Computed values

formula, system, method, remark, result
(101)-oriented alpha-cristobalite SiO2 with a silanol number of 4.9 OH/nm2 (all single silanols), "reaction O-Ti(OtBu)3* + H2O → O-Ti(OH)(OtBu)2* + tBuOH (co-reactant's ligand exchange; following O-H* + Ti(OtBu)4 → O-Ti(OtBu)3* + tBuOH; the grafted Ti is bonded to one O of the surface), 1.63 nm² cell", transition-state theory on HSE06-D3(BJ)//r²SCAN+rVV10, r2SCAN+rVV10 missed its lab check on barriers; a higher saddle may lie on the way; the products lie above the transition state, log10 of the pseudo-first-order rate constant (s⁻¹) for reaction of a free site with the gas at 1 Torr and 100 °C 2.1; log10 of the pseudo-first-order rate constant (s⁻¹) for reaction of a free site with the gas at 1 Torr and 200 °C 1.9; log10 of the pseudo-first-order rate constant (s⁻¹) for reaction of a free site with the gas at 1 Torr and 300 °C 1.8; log10 of the pseudo-first-order rate constant (s⁻¹) for reaction of a free site with the gas at 1 Torr and 400 °C 1.7; decadic logarithm of the unimolecular rate constant (s⁻¹) for reaction of the adsorbed complex at 100 °C 3.6; decadic logarithm of the unimolecular rate constant (s⁻¹) for reaction of the adsorbed complex at 200 °C 5.4
"H_i defect in amorphous In-Hf oxide, cation ratio In:Hf = 5:1", 155-atom sample no. 6, HSE06 (relaxed in HSE06), "a learned potential made the glass; the activation energy is too high, to judge by measurements on In-Ga-Zn oxides", long-range E_m from the lowest-energy site in the +1 charge state 1.58 eV
the aqueous cleavage of the Sn-O bond of Sn(OH)-OSnOH (a cluster model of SnO) by HF with H3O⁺, "3 further explicit waters, etchant at 1 mol/L, its parts already together, a path on which the metal first binds the new group", PBE0-D3(BJ)/SMD//B3LYP-D4, "this method missed its lab check; includes the metal's uptake of water; the metal may hold too few waters; forms with a further bridge, which can be much lower, were left out", "ΔG of the reactant complex vs. separated reactants (25 °C) -125.6 kJ mol⁻¹; first transition-state free energy referenced to the reactants at infinite separation (tin–fluorine bond formation, 25 °C) -108.6 kJ mol⁻¹; ΔG(INT) relative to isolated reactants (bond unbroken, new metal-bound group other than H₂O, T = 25 °C) -155.5 kJ mol⁻¹; product-complex free energy at 25 °C, referenced to the free reactants -134.9 kJ mol⁻¹"
monoclinic ZrO2, "Pb dopant on a Zr site, net spin 1 μB at charge -1 and 0 μB at charge -2", HSE06 hybrid DFT, one charge is never the lowest (negative U); the host also self-traps holes; such energies were too low in their lab check, "E_em for hole capture at q = -2 (vertical, if radiative) 1.89 eV; vertical photoionization energy for hole emission from charge state -1 3.89 eV"